Re5Fe3 in Cmmm by DFT-LDA => lowest optical phonon at the zone centre (negative if imaginary) 85.79 cm⁻¹
HfFe₄Zn₂Ge in #123 by MACE-MPA-0 (machine-learned potential) => lowest optical phonon at the zone centre (negative if imaginary) 53.01 cm⁻¹
ZnInAsS in #160 by PET-MAD-S 1.6 (machine-learned potential) => lowest optical phonon at the zone centre (negative if imaginary) 57.46 cm⁻¹
CaAuF₅ in #2 by r²SCAN => lowest optical phonon at the zone centre (negative if imaginary) 62.12 cm⁻¹, mean electronic relative permittivity 2.268, long-wavelength refractive index (mean over directions) 1.506
SrCd2N2 in P-3m1 by GGA-PBEsol => lowest optical phonon at the zone centre (negative if imaginary) 104.7 cm⁻¹
Fe5Ga in P4/mmm by PET-OMat-S (machine-learned potential) => lowest optical phonon at the zone centre (negative if imaginary) 130.5 cm⁻¹
Ge₃SeTe₂ in #71 by AM05 => lowest optical phonon at the zone centre (negative if imaginary) -106.1 cm⁻¹
ScSn₂TaO₆ in #225 by GGA-PBEsol => lowest optical phonon at the zone centre (negative if imaginary) -184.3 cm⁻¹, mean electronic relative permittivity 7.852, long-wavelength refractive index (mean over directions) 2.802, birefringence (extraordinary less ordinary index) 0.000
TaMo₂ in #227 by PET-OMat-S (machine-learned potential) => lowest optical phonon at the zone centre (negative if imaginary) 110.2 cm⁻¹
Zn₃SnHg₂S₆ in #1 by MACE-MPA-0 (machine-learned potential) => lowest optical phonon at the zone centre (negative if imaginary) 30.71 cm⁻¹
AgCo4MnSe8 in F-43m by PET-OMat-S (machine-learned potential) => lowest optical phonon at the zone centre (negative if imaginary) 93.60 cm⁻¹
Zr₂Rh₄FeNi in #65 by MACE-MPA-0 (machine-learned potential) => lowest optical phonon at the zone centre (negative if imaginary) 93.75 cm⁻¹
Zr₂GaB in #166 by GGA-PBEsol => lowest optical phonon at the zone centre (negative if imaginary) 142.6 cm⁻¹
Au₅PbGe in #123 by GGA-PBEsol => lowest optical phonon at the zone centre (negative if imaginary) 26.08 cm⁻¹
AuGaTe₂ in #140 by GGA-PBEsol => lowest optical phonon at the zone centre (negative if imaginary) -70.87 cm⁻¹
MgIr2C6 in Cmmm by MACE-MPA-0 (machine-learned potential) => lowest optical phonon at the zone centre (negative if imaginary) -217.4 cm⁻¹
MgCd₄Se₂Te₃ in #160 by MACE-MPA-0 (machine-learned potential) => lowest optical phonon at the zone centre (negative if imaginary) 20.77 cm⁻¹
Li₇Au₂ in #162 by SevenNet-l3i5 (machine-learned potential) => lowest optical phonon at the zone centre (negative if imaginary) 47.93 cm⁻¹
C8H18N2O4 in C2/m, at 1.5 GPa by r2SCAN+D3(BJ) => lowest optical phonon at the zone centre (negative if imaginary) -73.59 cm⁻¹
Ca₂Ni₄AgP₃ in #115 by PET-OMat-S (machine-learned potential) => lowest optical phonon at the zone centre (negative if imaginary) 55.67 cm⁻¹
nickeline (NiAs) in #194, +2.25% biaxial strain in the (0001) plane by GGA-PBEsol => lowest optical phonon at the zone centre (negative if imaginary) 99.70 cm⁻¹
Nb₅WMo₄ in #123 by r²SCAN => lowest optical phonon at the zone centre (negative if imaginary) 45.67 cm⁻¹
ZrSi₃O₈ in #65 by GGA-PBEsol => lowest optical phonon at the zone centre (negative if imaginary) -81.11 cm⁻¹, mean electronic relative permittivity 4.099, long-wavelength refractive index (mean over directions) 2.025
Au₂CuSb₄ in #166 by GGA-PBEsol => lowest optical phonon at the zone centre (negative if imaginary) 23.02 cm⁻¹